We ran r2SCAN+rVV10 on the reaction O-H* + InMe3 → O-InMe2* + CH4 (InMe3 = trimethylindium) at a full inhibitor layer of (dimethylamino)trimethylsilane (bound by SiMe3(NMe2) + H* → SiC3H9* + C2H7N; 2.5 per nm²), less one molecule per cell, on amorphous HfO2 with 6.7×10¹⁴ OH/cm² (1.19 nm² cell) (remark: one patch of a glass that a learned potential made) and found that its reacting H-C distance at the transition state is 1.36 Å, its reacting In-O distance at the transition state is 2.17 Å, its reacting O-H distance at the transition state is 1.29 Å and its reacting In-C distance at the transition state is 2.47 Å.
We ran r2SCAN+rVV10 on the reaction O-H* + GaMe3 → O-GaMe2* + CH4 (GaMe3 = trimethylgallium) at a full inhibitor layer of (dimethylamino)trimethylsilane (bound by SiMe3(NMe2) + H* → SiC3H9* + C2H7N; 2.8 per nm²), less one molecule per cell, on amorphous SiO2 with 4.1×10¹⁴ OH/cm² (1.45 nm² cell) (remark: one patch of a glass that a learned potential made; the slab has a lower form) and found that its reacting H-C distance at the transition state is 1.48 Å, its reacting Ga-O distance at the transition state is 2.12 Å, its reacting O-H distance at the transition state is 1.16 Å and its reacting Ga-C distance at the transition state is 2.20 Å.